Cs3CeAc3Te8 [No. 166] was studied in r²SCAN+rVV10, where its distance between the nearest cerium and tellurium atoms equals 3.12 angstrom, its distance between the nearest actinium and tellurium atoms equals 3.32 angstrom and its distance between the nearest cesium and tellurium atoms equals 3.82 angstrom.
La2Ni3Cu [No. 69] was studied in r2SCAN, where its smallest nickel–nickel separation d_min equals 2.34 angstrom, its distance between the nearest nickel and copper atoms equals 2.41 angstrom, its distance between the nearest lanthanum and nickel atoms equals 3.07 angstrom and its distance between the nearest lanthanum and copper atoms equals 3.10 angstrom.
K3InV2Cl9 [No. 164] was studied in r²SCAN+U+rVV10, where its distance between the nearest vanadium and chlorine atoms equals 2.36 angstrom, its distance between the nearest indium and chlorine atoms equals 3.01 angstrom and its distance between the nearest potassium and chlorine atoms equals 3.30 angstrom.
Within r²SCAN+rVV10, Ba2CeThP4 [No. 10] is found to have a distance between the nearest cerium and phosphorus atoms of 2.89 angstrom, a distance between the nearest thorium and phosphorus atoms of 2.92 angstrom and a distance between the nearest barium and phosphorus atoms of 3.26 angstrom.
Within r2SCAN, Ba6In2Ga [No. 136] is found to have a distance between the nearest barium and gallium atoms of 3.35 angstrom and a distance between the nearest barium and indium atoms of 3.74 angstrom.
BaZn3Sn3 [No. 166] was studied in r2SCAN, where its smallest zinc–zinc separation d_min equals 2.56 angstrom, its distance between the nearest zinc and tin atoms equals 2.80 angstrom and its distance between the nearest barium and zinc atoms equals 3.54 angstrom.
VO2F [No. 57] was studied in r²SCAN+rVV10, where its distance between the nearest vanadium and oxygen atoms equals 1.57 angstrom and its distance between the nearest vanadium and fluorine atoms equals 1.74 angstrom.
YIn2GaS6 [No. 15] was studied in r²SCAN+rVV10, where its distance between the nearest gallium and sulfur atoms equals 2.27 angstrom, its distance between the nearest indium and sulfur atoms equals 2.47 angstrom and its distance between the nearest yttrium and sulfur atoms equals 2.72 angstrom.